DFT results

Within transition-state theory on optB88-vdW//r²SCAN+rVV10, dimethylbis(methylcyclopentadienyl)hafnium adsorbed on a full inhibitor layer of (dimethylamino)trimethylsilane (bound by SiMe3(NMe2) + H* → SiC3H9* + C2H7N; 2.8 per nm²), less one molecule per cell, on amorphous SiO2 with 4.1 OH per nm² (1.45 nm² cell, gas at 10 Pa) (remark: not checked against measurements; one patch of a glass that a learned potential made; the slab has a lower form; with estimated vibrations) is found to have a log10 of the equilibrium fractional coverage by the intact molecule, ignoring reactions (250 °C) of -4.5.

Within transition-state theory on optB88-vdW//r²SCAN+rVV10, MoCl5 adsorbed on a full inhibitor layer of methanesulfonic acid (bound by MeSO3H + NH2* → CH3SO3* + NH3; 3.4 per nm²), less one molecule per cell, on NH2/NH-terminated amorphous Si3N4 (4.3 NH2/nm², 4.3 NH/nm²) (at a gas pressure of 10 Pa, in a 1.16 nm² simulation cell) (remark: not checked against measurements; one patch of a glass that a learned potential made; the slab has a lower form; with estimated vibrations) is found to have a log10 of the equilibrium fractional coverage by the intact molecule, ignoring reactions (400 °C) of -6.1.